Within LAK on r2SCAN geometries, an O atom (bonded to 1 In and 3 Zn; to 1 In, 1 Ga and 2 Zn without the defect; 2.25 Å from the defect) at an O vacancy (charge +2; the missing O was bonded to 1 In, 1 Ga and 2 Zn; nearest metals Zn at 1.6 Å, In at 2.3 Å, Zn at 2.3 Å, Ga at 2.7 Å and In at 3.4 Å) in amorphous InGaZnO4 quenched at 270 K/ps (remark: such values missed their lab check; a learned potential made the glass) is found to have a quadrupole coupling C_Q of ¹⁷O of 1.93 MHz. Within GGA-PBEsol, the wurtzite polymorph of AlN (film orientation (0001), biaxial strain +1%, domain state: single) (remark: not checked against measurements) is found to have a piezoelectric constant e33 of 1.78 C/m², a piezoelectric constant e31 of -0.59 C/m², a piezoelectric constant e15 of -0.28 C/m² and a piezoelectric constant e31,f of a clamped film of -1.17 C/m². t-ZrO2:Zn (P42/nmc) with 3.12% Zn on the cation sublattice and 1.56% charge-compensating V_O on the O sublattice (lattice-matched to the polar phase's (001) plane under 0% biaxial strain, own minimum-energy orientation, cation disorder from a single Zr31ZnO63 SQS) was studied in r2SCAN+rVV10 (remark: not checked against measurements), where its mean optical permittivity equals 5.03. Within r2SCAN+rVV10, Al0.75Sc0.25N (wurtzite), Y content 16.7% of cation sites (single-domain (0001) epitaxial film, -2% biaxial strain, alloy modeled by one Al28Sc12Y8N48 SQS) is found to have a clamped-ion piezoelectric constant e33 of -0.63 C/m², an internal-strain part of the piezoelectric constant e33 of 2.63 C/m² and a clamped-ion elastic constant C33 of 360 GPa.